Q: What does RPBE//r²SCAN+rVV10 give for the removal of one surface atom as GeCl(g) on 1.6 O per nm² adsorbed on fully Cl-capped Ge(111) (one Cl on every topmost Ge) (1.25 nm² cell) (remark: not checked against measurements; a rebuilt layer, which a real surface needn't reach; an upper bound)?
A: The removal energy (at the easiest site found, with any ligands taken from the surface) is 2.09 eV.

Task: estimate the RPBE//r²SCAN+rVV10 result for the removal of one surface atom as H2O(g) on initially clean rutile SnO2(110) with 3.1 adsorbed HF molecules per nm² (1.29 nm² cell) (remark: not checked against measurements; an upper bound; sensitive to the slab's thickness).
Answer: removal energy (at the easiest site found, with any ligands taken from the surface) 2.75 eV

Task: estimate the rev-vdW-DF2//r²SCAN+rVV10 result for the removal of one surface atom as AlF3(g) on AlN(0001), with OH on three in four of the top Al atoms and H2O on the rest, after adsorbing 4.0 HF per nm² (1.00 nm² cell) (remark: not checked against measurements; a rebuilt layer, which a real surface needn't reach; an upper bound; the polar slab has an unscreened field; the starting surface has a lower form).
Answer: removal energy (at the easiest site found, with any ligands taken from the surface) 5.75 eV

Q: What does r²SCAN+rVV10 give for the removal of one surface atom as AsO(g) on O adsorbed on clean GaAs(110), coverage 0.7 nm⁻² (1.35 nm² cell) (remark: not checked against measurements; a rebuilt layer, which a real surface needn't reach; an upper bound)?
A: The removal energy (at the easiest site found, with any ligands taken from the surface) is 4.68 eV.

Task: estimate the HSE06//r²SCAN+rVV10 result for the removal of one surface atom as HfF4(g) on fluorinated monoclinic HfO2(001) carrying 7.6 μ-F per nm², after 1.9 HF per nm² have adsorbed (1.05 nm² cell) (remark: not checked against measurements; an upper bound; the starting surface has a lower form).
Answer: removal energy (at the easiest site found, with any ligands taken from the surface) 4.17 eV

Q: What does RPBE//r²SCAN+rVV10 give for the removal of one surface atom as H2O(g) on fluorinated rutile GeO2(110), with 5.6 terminal F and 5.6 bridging F per nm², after adsorbing 1.9 HF per nm² (1.07 nm² cell) (remark: not checked against measurements; an upper bound; sensitive to the slab's thickness)?
A: The removal energy (at the easiest site found, with any ligands taken from the surface) is 2.41 eV.

Task: estimate the rev-vdW-DF2//r²SCAN+rVV10 result for the removal of one surface atom as Mo(g) on initially clean Mo(211) after adsorption of 1.0 N atoms per nm² (0.97 nm² cell) (remark: not checked against measurements; an upper bound; its electronic state is in doubt; r2SCAN+rVV10's magnetism here may be an artefact).
Answer: removal energy (at the easiest site found, with any ligands taken from the surface) 7.93 eV

Q: What does rev-vdW-DF2//r²SCAN+rVV10 give for the removal of one surface atom as IrF4(g) on Ir(111), with a quarter layer of O in fcc hollows (2×2), after adsorbing 23.6 F per nm² (1.02 nm² cell) (remark: not checked against measurements; a rebuilt layer, which a real surface needn't reach; an upper bound)?
A: The removal energy (at the easiest site found, with any ligands taken from the surface) is 0.86 eV.

Task: estimate the RPBE//r²SCAN+rVV10 result for the removal of one surface atom as InCl3(g) on Cl adsorbed on clean In0.5Ga0.5As(110), coverage 12.3 nm⁻² (1.46 nm² cell) (remark: not checked against measurements; a rebuilt layer, which a real surface needn't reach; an upper bound; the alloy is an ordered stand-in).
Answer: removal energy (at the easiest site found, with any ligands taken from the surface) 1.65 eV

Q: What does r²SCAN+rVV10 give for the removal of one surface atom as SiBr4(g) on restructured clean β-Si3N4(0001) after N-to-Br exchange of 4.0 N nm⁻² at 3 Br per N removed (1.50 nm² cell) (remark: not checked against measurements; a rebuilt layer, which a real surface needn't reach; an upper bound)?
A: The removal energy (at the easiest site found, with any ligands taken from the surface) is 1.83 eV.

Task: estimate the RPBE//r²SCAN+rVV10 result for the removal of one surface atom as Cu(g) on initially clean Cu(100) after adsorption of 15.8 F atoms per nm² (1.01 nm² cell) (remark: not checked against measurements; a rebuilt layer, which a real surface needn't reach; an upper bound).
Answer: removal energy (at the easiest site found, with any ligands taken from the surface) 2.92 eV

Q: What does r²SCAN+rVV10 give for the removal of one surface atom as Zr(g) on initially bare ZrN(100), after adsorbing 9.5 O per nm² (0.84 nm² cell) (remark: not checked against measurements; a rebuilt layer, which a real surface needn't reach; an upper bound; the slab may be too thin)?
A: The removal energy (at the easiest site found, with any ligands taken from the surface) is 11.13 eV.

Q: What does r²SCAN+rVV10 give for the removal of one surface atom as NH3(g) on GaN(10-10), with one NH2 on each top Ga and one H on each top N, after adsorbing 8.1 HF per nm² (0.99 nm² cell) (remark: not checked against measurements; an upper bound)?
A: The removal energy (at the easiest site found, with any ligands taken from the surface) is 0.61 eV.

Task: estimate the r²SCAN+rVV10 result for the removal of one surface atom as ZrCl4(g) on rearranged m-ZrO2(001) slab with HCl adsorbed on the bare surface at an areal density of 8.4 nm⁻² (1.07 nm² cell) (remark: not checked against measurements; a rebuilt layer, which a real surface needn't reach; an upper bound).
Answer: removal energy (at the easiest site found, with any ligands taken from the surface) 2.16 eV

Q: What does RPBE//r²SCAN+rVV10 give for the removal of one surface atom as SiF4(g) on initially bare Si0.5Ge0.5(100), with buckled dimers (p(2×2)), after adsorbing 6.5 HF per nm² (1.23 nm² cell) (remark: not checked against measurements; a rebuilt layer, which a real surface needn't reach; an upper bound; one random arrangement of the alloy)?
A: The removal energy (at the easiest site found, with any ligands taken from the surface) is 1.48 eV.

Q: What does r²SCAN+rVV10 give for the removal of one surface atom as AlI(g) on initially bare Al(100), after adsorbing 12.6 I per nm² (1.27 nm² cell) (remark: not checked against measurements; a lower structure may exist; a rebuilt layer, which a real surface needn't reach; an upper bound; its electronic state is in doubt; may include the layer's own relaxation)?
A: The removal energy (at the easiest site found, with any ligands taken from the surface) is 1.25 eV.

Task: estimate the rev-vdW-DF2//r²SCAN+rVV10 result for the removal of one surface atom as H2O(g) on Al2O3 (amorphous, initially bare) after HBr adsorption to a surface coverage of 2.7 per square nanometer (1.11 nm² cell) (remark: not checked against measurements; a rebuilt layer, which a real surface needn't reach; an upper bound; one patch of a glass that a learned potential made).
Answer: removal energy (at the easiest site found, with any ligands taken from the surface) 2.21 eV

Q: What does r²SCAN+rVV10 give for the removal of one surface atom as Rh(g) on initially clean Rh(100) after adsorption of 10.5 F atoms per nm² (1.15 nm² cell) (remark: not checked against measurements; an upper bound)?
A: The removal energy (at the easiest site found, with any ligands taken from the surface) is 6.03 eV.

Task: estimate the rev-vdW-DF2//r²SCAN+rVV10 result for the removal of one surface atom as SiF4(g) on Si(111)(2×2) + 15.6 F/nm², adsorbed on the bare adatom–rest-atom surface (1.53 nm² cell) (remark: not checked against measurements; a rebuilt layer, which a real surface needn't reach; an upper bound).
Answer: removal energy (at the easiest site found, with any ligands taken from the surface) 2.08 eV

Task: estimate the r²SCAN+rVV10 result for the removal of one surface atom as CI4(g) on 4H-SiC(0001), with one H on each top Si atom, after replacing 6.1 H per nm² by I (0.98 nm² cell) (remark: not checked against measurements; an upper bound; on the hexagonally stacked one of this polytype's two terraces).
Answer: removal energy (at the easiest site found, with any ligands taken from the surface) 12.61 eV